r2SCAN+rVV10//rev-vdW-DF2 run on the reaction TaF5* + AlCl2* → TaF4* + AlCl2F* on Al-terminated Al3Ta(110) (remark: the same calculation in rev-vdW-DF2 missed its lab check) finished: activation barrier from the separately adsorbed reactants = 0.06 eV
rev-vdW-DF2 run on reaction Ru(MeCp)2* + O* → Ru(MeCp)* + cyclo[C(CH3)(O)CHCHCHCH]* on Ru(0001) (remark: this method missed its lab check; only an estimate, as no saddle converged) finished: activation barrier from the separately adsorbed reactants = 0.93 eV
rev-vdW-DF2 run on the reaction Mo(Cp)* + O* → Mo(cyclo[CCHCHCHCH])* + OH* on Mo(111) (remark: this method missed its lab check) finished: activation barrier from the separately adsorbed reactants = 1.41 eV
r2SCAN+rVV10//rev-vdW-DF2 run on the reaction SiH4* + F* → SiH3* + HF* on Si-terminated PtSi(011) (axes b < a < c) (remark: the same calculation in rev-vdW-DF2 missed its lab check) finished: activation barrier from the separately adsorbed reactants = 1.88 eV
RPBE//rev-vdW-DF2 run on step in which adsorbed CHCHCHCHCCHC and adsorbed O react to give adsorbed CCHCHCHCCHC and adsorbed OH on Ir(111) finished: activation barrier from the separately adsorbed reactants = 1.51 eV
r2SCAN+rVV10//rev-vdW-DF2 run on step in which adsorbed Rh(CH2CHCH2)2 and adsorbed O react to give adsorbed Rh(CH2CHCH2) and adsorbed CH2CHCH2O on Rh(111) (remark: the same calculation in rev-vdW-DF2 missed its lab check; only an estimate, as no saddle converged; the slab's lower magnetic state isn't used) finished: activation barrier from the separately adsorbed reactants = 1.43 eV
rev-vdW-DF2 run on reaction TiI2* + H* → TiI* + HI* on Al-terminated γ-TiAl(110) (remark: this method missed its lab check; only an estimate, as no saddle converged) finished: activation barrier from the separately adsorbed reactants = 2.36 eV
optB88-vdW//rev-vdW-DF2 run on *NbI5 + *SiH3 → *NbI4 + *SiH3I on Si-terminated NbSi2(10-12) (remark: the same calculation in rev-vdW-DF2 missed its lab check; only an estimate, as no saddle converged) finished: activation barrier from the separately adsorbed reactants = 0.94 eV
r2SCAN+rVV10//rev-vdW-DF2 run on RuCl2(CO)3(a) + H(a) → RuCl(CO)3(a) + HCl(a) on RuAl(100) (Al-terminated) (remark: the same calculation in rev-vdW-DF2 missed its lab check; only an estimate, as no saddle converged) finished: activation barrier from the separately adsorbed reactants = 1.88 eV
r2SCAN+rVV10//rev-vdW-DF2 run on reaction Ta(N(CH3)2)2* + H* → Ta(N(CH3)2)* + HN(CH3)2* on Si-terminated TaSi2(10-12) (remark: the same calculation in rev-vdW-DF2 missed its lab check) finished: activation barrier from the separately adsorbed reactants = 1.38 eV
rev-vdW-DF2 run on the reaction NH* + O* → OH* + N* on N/Ti-terminated TiN(100) (remark: this method missed its lab check) finished: activation barrier from the separately adsorbed reactants = 1.13 eV
r2SCAN+rVV10//rev-vdW-DF2 run on *Al(C2H5)3I + *ScI2 → *Al(C2H5)2I + *Sc(C2H5)I2 on the mixed Al/Sc-terminated Al3Sc(111) surface (remark: the same calculation in rev-vdW-DF2 missed its lab check; the saddle is only one stage's, and another may be higher; DFT didn't follow the whole path) finished: activation barrier from the separately adsorbed reactants = 0.45 eV
RPBE//rev-vdW-DF2 run on SiCH3* + H* -> CH4* + Si* step on the Co(0001) slab finished: activation barrier from the separately adsorbed reactants = 2.21 eV
rev-vdW-DF2 run on reaction NiCl2* + Si* → NiCl* + SiCl* on Ni/Si-terminated NiSi(111) (remark: this method missed its lab check) finished: activation barrier from the separately adsorbed reactants = 0.55 eV
optB88-vdW//rev-vdW-DF2 run on step from cyclo[C(O)CH2CH2CHCHCH2CH2CH]* and O* (initial state) to cyclo[C(O)CH2CHCHCHCH2CH2CH]* and OH* (final state) on the Cu(111) facet (remark: the same calculation in rev-vdW-DF2 missed its lab check) finished: activation barrier from the separately adsorbed reactants = 0.58 eV